First-principles data

Crystal & Symmetry & Functional & Shortest distance from Te to its first shell of neighbours [Å] & Longest distance from Te to its first shell of neighbours [Å] \\
\hline
SrPb$_{5}$Te$_{6}$ & #12 & r2SCAN & 3.255 & 3.321 \\
V$_{2}$MoTe$_{6}$ & #12 & r2SCAN+D3(BJ) & 2.542 & 2.823 \\